r2SCAN+U+rVV10 predicts that TlMnFe2Br8 (space group Cm, #8) has a NN Fe–Br separation of 2.32 Å, a NN Mn–Br separation of 2.59 Å and a NN Tl–Br separation of 3.19 Å.